Computed values

Within WC, Ag2Al2SSe3 in C2, #5 is found to have an electron band mass of 0.16 m0.
Within GGA-PBEsol, Pt at the Ti position (site 2 of 3) in TiTaO4 in Cmm2, #35 (substituted fraction x = 1/6) (remark: doubtful) is found to have a ΔE_sub of 6.14 eV.
Within r²SCAN, VRuCoSi3 in R3m, #160 is found to have a cell length a of 3.825 Å and a length of lattice vector c of 19.84 Å.
S at the Cl position (site 2 of 2) in Rb2NiCl5 in I4mm, #107 (substituted fraction x = 1/20) was studied in GGA-PBEsol, where its net spin magnetisation per cell equals 5 μ_B and its largest atomic spin magnetic moment equals 0.656 μ_B.
Within r²SCAN, Li at the Mg position in MgPt6Pd in Fm-3m, #225 (substituted fraction x = 1/4) is found to have a cell length a of 7.837 Å, a mean dopant–neighbour distance over the 12 closest atoms of 2.752 Å and a per-atom volume change ΔV/V_0 of -0.694 %.
Within MN12-L, WAl5 in P6322, #182 is found to have a density of states N(E) averaged over approximately E_F ± 0.4 eV of 0.156 states/eV per atom.
Within GGA-PBEsol, Co5Pt2 in C2/m, #12 is found to have an average volume per atom of 11.9 Å^3/atom.
Within r²SCAN, a neutral Ca vacancy defect in perovskite CsCaH3 (40-atom supercell, referenced to the pure elements) is found to have a formation enthalpy of 7.67 eV.
Within PBEsol+DMFT, LiLa2FeO6 in R-3, #148 (remark: not the ground state) is found to have a largest screened d-shell local moment in the paramagnetic phase of 2.836 μ_B and a largest instantaneous d-electron local moment of 3.107 μ_B.
Within LDA, CaYO2Cl in C2/m, #12 (remark: doubtful) is found to have a directionally averaged hole effective mass (harmonic mean) of 1.583 m0.
Within GGA-PBEsol, a neutral interstitial O atom in RuRh3Al4 in Pmmm, #47 (32-atom supercell, referenced to the pure elements) is found to have a formation enthalpy of 0.76 eV.
RbAgS3 in C2/c was studied in r²SCAN, where its directionally averaged hole effective mass (harmonic mean) equals 1.739 m0.